{"formula": "monoclinic Cs₂NiP₂S₆", "sg": "#14", "case": "barium substitutional on cesium, sublattice concentration 1/8", "xc": "DSH", "calculated energy gap between occupied and unoccupied states [eV]": 2.487, "total magnetization of the cell [μB]": 7, "maximum local spin moment [μB]": 1.814}
{"formula": "orthorhombic Ba₄AgAuO₆", "sg": "#63", "case": "phosphorus substitutional on oxygen (site 3 of 3), sublattice concentration 1/12", "xc": "HSE06", "calculated energy gap between occupied and unoccupied states [eV]": 0.000}
{"formula": "CaCuAs", "sg": "P63/mmc", "case": "Ge substituting for As, 1 in 8", "xc": "r²SCAN", "calculated energy gap between occupied and unoccupied states [eV]": 0.000}
{"formula": "KLi2AcBi2", "sg": "P-3m1", "case": "Pd substituting for Li, 1 in 8", "xc": "r²SCAN+D3(BJ)+SOC", "calculated energy gap between occupied and unoccupied states [eV]": 0.000}
{"formula": "monoclinic Sn₃Ge₅Si₄", "sg": "#8", "case": "neutral tin antisite on the silicon site (next to 1 Ge and 3 Sn), 36 atoms per supercell", "xc": "HSE06", "calculated energy gap between occupied and unoccupied states [eV]": 0.018}
{"formula": "fergusonite YNbO₄", "case": "strontium substitutional on yttrium, sublattice concentration 1/8", "xc": "HSE06", "calculated energy gap between occupied and unoccupied states [eV]": 0.000}
{"formula": "rhombohedral Ga₆Al₂P₅Sb₃", "sg": "#160", "case": "neutral phosphorus antisite on the aluminum site (site 2 of 2), 48 atoms per supercell", "xc": "HSE06", "calculated energy gap between occupied and unoccupied states [eV]": 0.065}
{"formula": "BaSb2P", "sg": "C2/m", "xc": "GAM", "calculated energy gap between occupied and unoccupied states [eV]": 0.022}